Computed values

Sc2Mn3Co (C2/m) by r2SCAN meta-GGA -> states at the Fermi level per eV per atom of its element (Sc 3d) 0.71, states at the Fermi level per eV per atom of its element (Mn 3d) 0.63, states at the Fermi level per eV per atom of its element (Co 3d) 0.44
Nb4SnC2P (No. 187) by r2SCAN meta-GGA -> states at the Fermi level per eV per atom of its element (Nb 4d) 0.67, states at the Fermi level per eV per atom of its element (Sn 5s) 0.046, states at the Fermi level per eV per atom of its element (Sn 5p) 0.24, states at the Fermi level per eV per atom of its element (C 2p) 0.098, states at the Fermi level per eV per atom of its element (P 3p) 0.097
SrPd2SnSb (No. 129) by r2SCAN meta-GGA -> states at the Fermi level per eV per atom of its element (Sr 4d) 0.41, states at the Fermi level per eV per atom of its element (Pd 4d) 0.30, states at the Fermi level per eV per atom of its element (Sn 5s) 0.084, states at the Fermi level per eV per atom of its element (Sn 5p) 0.37, states at the Fermi level per eV per atom of its element (Sb 5s) 0.037, states at the Fermi level per eV per atom of its element (Sb 5p) 0.63
CsV2I8 (No. 2) by r2SCAN+U+rVV10 -> states at the Fermi level per eV per atom of its element (V 3d) 1.33, states at the Fermi level per eV per atom of its element (I 5p) 0.45
Sc6BiSb2Te3 (C2/m) by r2SCAN+rVV10 -> states at the Fermi level per eV per atom of its element (Te 5p) 0.065
GdMgNi4 (F-43m) by r2SCAN meta-GGA -> states at the Fermi level per eV per atom of its element (Gd 5d) 0.21, states at the Fermi level per eV per atom of its element (Gd 4f) 0.019, states at the Fermi level per eV per atom of its element (Ni 3d) 0.58
Sc3RhIr2Sn3 (No. 189) by r2SCAN meta-GGA -> states at the Fermi level per eV per atom of its element (Sc 3d) 0.43, states at the Fermi level per eV per atom of its element (Rh 4d) 0.46, states at the Fermi level per eV per atom of its element (Ir 5d) 0.39, states at the Fermi level per eV per atom of its element (Sn 5s) 0.013, states at the Fermi level per eV per atom of its element (Sn 5p) 0.33
NiPt3Ga (No. 63) by r2SCAN meta-GGA -> states at the Fermi level per eV per atom of its element (Ni 3d) 1.02, states at the Fermi level per eV per atom of its element (Pt 5d) 0.47, states at the Fermi level per eV per atom of its element (Ga 4s) 0.052, states at the Fermi level per eV per atom of its element (Ga 4p) 0.15
Ba2RhZn (No. 160) by r2SCAN+rVV10 -> states at the Fermi level per eV per atom of its element (Ba 5d) 0.71, states at the Fermi level per eV per atom of its element (Rh 4d) 0.46, states at the Fermi level per eV per atom of its element (Zn 3d) 0.014
Sc4BiSb2Te (P2/m) by r2SCAN+rVV10 -> states at the Fermi level per eV per atom of its element (Sc 3d) 0.50, states at the Fermi level per eV per atom of its element (Bi 6s) 0.002, states at the Fermi level per eV per atom of its element (Bi 6p) 0.072, states at the Fermi level per eV per atom of its element (Sb 5s) 0.002, states at the Fermi level per eV per atom of its element (Sb 5p) 0.057, states at the Fermi level per eV per atom of its element (Te 5s) 0.002
La2Ni2Ge (No. 15) by r2SCAN meta-GGA -> states at the Fermi level per eV per atom of its element (La 5d) 0.42, states at the Fermi level per eV per atom of its element (La 4f) 0.053, states at the Fermi level per eV per atom of its element (Ni 3d) 0.30, states at the Fermi level per eV per atom of its element (Ge 4s) 0.027, states at the Fermi level per eV per atom of its element (Ge 4p) 0.22
LaNi2 (No. 12) by r2SCAN meta-GGA -> states at the Fermi level per eV per atom of its element (La 5d) 0.62, states at the Fermi level per eV per atom of its element (La 4f) 0.050, states at the Fermi level per eV per atom of its element (Ni 3d) 0.71
Mg6Pt5Ag (No. 10) by r2SCAN meta-GGA -> states at the Fermi level per eV per atom of its element (Pt 5d) 0.12, states at the Fermi level per eV per atom of its element (Ag 4d) 0.036
Au4InSnBi2 (No. 74) by r2SCAN meta-GGA -> states at the Fermi level per eV per atom of its element (Bi 6p) 0.69
La2Cu3InGe4 (P-4m2) by r2SCAN meta-GGA -> states at the Fermi level per eV per atom of its element (La 5d) 0.18, states at the Fermi level per eV per atom of its element (La 4f) 0.059, states at the Fermi level per eV per atom of its element (Cu 3d) 0.064, states at the Fermi level per eV per atom of its element (In 5s) 0.008, states at the Fermi level per eV per atom of its element (In 5p) 0.027, states at the Fermi level per eV per atom of its element (Ge 4s) 0.020
TbRh3B (Pm-3m) by r2SCAN meta-GGA -> states at the Fermi level per eV per atom of its element (Tb 5d) 0.063, states at the Fermi level per eV per atom of its element (Rh 4d) 0.94, states at the Fermi level per eV per atom of its element (B 2p) 0.024